HISS gives Re on Si's site in beta-Si3N4 in P63/m (net spin 2 μB at charge +1 and 1 μB at charge 0) a mass-weighted displacement ΔQ between the charge states (+1/0) of 1.66 amu^½ Å and a largest displacement of an atom between the charge states (+1/0) of 0.11 Å. HSE06 gives carbon at an interstitial site in monoclinic hafnium oxide in P2$_{1}$/c (spin state with total moment 1 μB for defect charge -3 and 0 μB for defect charge -4, metastable form of the defect at charge -4) (remark: one charge is never the lowest (negative U); the same atoms are lower as another defect) a mass-weighted displacement ΔQ between the charge states (-3/-4) of 7.72 amu^½ Å and a largest displacement of an atom between the charge states (-3/-4) of 0.46 Å.